Simulation summary

Calculations on Ti₂NbMn₄Al (P4/mmm) with r2SCAN meta-GGA yield a largest local moment of 2.36 μB, a saturation magnetization of 0.52 T and a Fermi-level spin polarization magnitude of 41 %. Calculations on Ba₃MoS₆ (P1) with r2SCAN meta-GGA yield an atomic volume of 28.5 Å³/atom. Calculations on TiGeO₃ (R3̄) with HSE06 hybrid DFT yield a calculated band gap of 1.99 eV. With r2SCAN meta-GGA, we obtain for LaHfFe2 (Pmm2) (remark: the magnetic order is undecided) a largest local moment of 2.72 μB, a saturation magnetization of 0.55 T, a Fermi-level spin polarization magnitude of 5 % and an energetic preference for ferromagnetism over the lowest-lying alternative ordering of 2 meV per magnetic atom. Calculations on NiMnTi₂N₄ (Pmmn) with r2SCAN meta-GGA yield a formation enthalpy of -1.07 eV per atom. With r²SCAN+rVV10, we obtain for Al₂MoSe₄ (P1) a calculated smallest valence-to-conduction band separation at the same k-point of 1.17 eV. With the RPA on formation and cohesion (on r²SCAN's orbitals), we obtain for Mn₂CoZn (P4/mmm) an E_coh (RPA) of 2.67 eV per atom. With r2SCAN meta-GGA, we obtain for Ba₄ZrIr₂O₁₂ (R3̄m) a spin-spiral energy gain over the lowest collinear state of 1.6 meV per magnetic atom, a spin-spiral rotation angle per unit length of 232 ° per nm, a modulation period of the spiral spin structure of 16 Å and a canting angle from collinear alignment of the spin spiral's closest spins that rotate relative to each other of 67 deg. With r²SCAN+U, we obtain for MnTcO₃ (R3c) a mass density of 6.03 g/cm³ and a decomposition energy (negative if stable) of 3 meV atom⁻¹. Calculations on wurtzite-derived beryllium silicon nitride with GW (G0W0@r²SCAN) yield a calculated band gap of 7.41 eV. Calculations on triphosphorus pentanitride (Pna2₁) with HSE06 hybrid DFT yield a calculated band gap of 4.89 eV. Experimentally, P3N5 (amorphous) has an optical gap of 5.1 eV (film, approximate value). With r2SCAN meta-GGA, we obtain for TaW₄C₅ (Amm2) a formation enthalpy of -0.18 eV per atom. Calculations on Na₂MnCr₂Se₆ (C2/m) with HSE06 hybrid DFT yield a calculated smallest valence-to-conduction band separation at the same k-point of 0.59 eV. Calculations on Li4CaSeI4 (P3m1) with AFQMC on cohesion (against r²SCAN) yield a cohesive energy correction ΔE_coh from AFQMC of 0.10 eV per atom. Calculations on keutschite (AgCu₂AsS₄) with HSE06 hybrid DFT yield a calculated smallest valence-to-conduction band separation at the same k-point of 1.20 eV. Calculations on Cs₄MnFe₃O₈ (P2₁2₁2) with HSE06 hybrid DFT yield a mass density of 5.00 g/cm³ and a decomposition energy (negative if stable) of 43 meV atom⁻¹.